According to PBE, the (110) facet of orthorhombic Pt$_2$Pd$_4$GeSi$_2$ (No. 38) (film 5.2 angstroms in thickness) has a surface energy of 1.3 J/m². According to PBE, the (110) surface of Sc2AlN3 (I4/mmm) (4.4 Å film) has a surface energy of 1.0 J/m². At the r2SCAN level, the (001) surface of Li4RhH4 (I4/m) (8.0 Å film) (remark: doubtful: it includes the strain energy of another functional's geometry) shows a surface energy of 0.7 J/m². At the PET-OMat-S (machine-learned potential) level, the (110) facet of thortveitite-type Cd$_2$V$_2$O$_7$ (film 10.9 angstroms in thickness) shows a surface energy of 0.4 J/m². At the r2SCAN level, the (100) facet of orthorhombic TiAl$_2$ (No. 65) (film 3.9 angstroms in thickness) (remark: doubtful: it includes the strain energy of another functional's geometry) shows a surface energy of 1.9 J/m². At the r2SCAN level, the (100) surface of TiSi (Cmmm) (7.2 Å film) shows a surface energy of 1.6 J/m². According to PBE, the (11-20) facet of rhombohedral Pb$_2$SSe (No. 166) (film 8.5 angstroms in thickness) (remark: doubtful: it includes the strain energy of another functional's geometry) has a surface energy of 0.2 J/m². At the PBE level, the (11-20) facet of rhombohedral B$_2$AsSb (No. 160) (film 5.3 angstroms in thickness) (remark: doubtful: it includes the strain energy of another functional's geometry) shows a surface energy of 1.2 J/m². According to optB88-vdW, the (010) facet of monoclinic HfTiSi$_2$ (No. 11) (film 7.4 angstroms in thickness) (remark: doubtful: it includes the strain energy of another functional's geometry) has a surface energy of 2.0 J/m². At the PET-MAD-S 1.6 (machine-learned potential) level, the (010) surface of SnSiO4 (P21/c) (4.6 Å film) shows a surface energy of 1.2 J/m². According to PET-OMat-S (machine-learned potential), the (10-10) facet of 4H-ZnS (film 10.0 angstroms in thickness) has a surface energy of 0.5 J/m². At the PBE level, the (11-20) facet of trigonal Cd$_2$SSe (No. 156) (film 8.6 angstroms in thickness) shows a surface energy of 0.3 J/m².